DFT results

r2SCAN gives Cu2Ba in P6/mmm a stiffness matrix element C13 of 29.39 GPa, a stiffness matrix element C33 of 59.83 GPa, a stiffness matrix element C44 of 20.76 GPa, a ν (Hill average) of 0.300, a speed of sound (longitudinal, polycrystalline) of 3.413 km/s and a polycrystalline transverse sound velocity of 1.825 km/s.
HSE06 predicts that NbRu2Ni in P4/mmm has a stiffness matrix element C13 of 236.4 GPa, a stiffness matrix element C33 of 385.3 GPa, a stiffness matrix element C44 of 197.4 GPa, a ν (Hill average) of 0.281, a speed of sound (longitudinal, polycrystalline) of 6.602 km/s and a polycrystalline transverse sound velocity of 3.646 km/s.
r2SCAN predicts that B5N4P in I-4 has a stiffness matrix element C13 of 147.1 GPa, a stiffness matrix element C33 of 643.9 GPa, a stiffness matrix element C44 of 345.8 GPa, a ν (Hill average) of 0.133, a hardness (Vickers, empirical estimate) of 45.61 GPa and a speed of sound (longitudinal, polycrystalline) of 14.60 km/s.
PBEsol predicts that Ga3In2N5 in I-4m2 has a stiffness matrix element C13 of 133.6 GPa, a stiffness matrix element C33 of 229.4 GPa, a stiffness matrix element C44 of 109.5 GPa, a ν (Hill average) of 0.294, a hardness (Vickers, empirical estimate) of 11.82 GPa and a speed of sound (longitudinal, polycrystalline) of 6.402 km/s.
r2SCAN predicts that NbAg2Au in I4/mmm has a stiffness matrix element C13 of 146.7 GPa, a stiffness matrix element C33 of 162.0 GPa, a stiffness matrix element C44 of 86.72 GPa, a ν (Hill average) of 0.374, a speed of sound (longitudinal, polycrystalline) of 4.165 km/s and a polycrystalline transverse sound velocity of 1.867 km/s.
PBEsol predicts that Al7PSb6 in I-4m2 has a stiffness matrix element C13 of 43.13 GPa, a stiffness matrix element C33 of 83.46 GPa, a stiffness matrix element C44 of 38.40 GPa, a ν (Hill average) of 0.274, a hardness (Vickers, empirical estimate) of 4.592 GPa and a speed of sound (longitudinal, polycrystalline) of 4.907 km/s.
PBEsol predicts that Bi2Be2LiNa in P-3m1 has a stiffness matrix element C13 of 11.91 GPa, a stiffness matrix element C33 of 41.61 GPa and a stiffness matrix element C44 of 5.17 GPa.
PBEsol predicts that BGaAlP3 in P3m1 has a stiffness matrix element C13 of 51.73 GPa, a stiffness matrix element C33 of 234.7 GPa, a stiffness matrix element C44 of 52.42 GPa, a ν (Hill average) of 0.250, a hardness (Vickers, empirical estimate) of 9.014 GPa and a speed of sound (longitudinal, polycrystalline) of 7.474 km/s.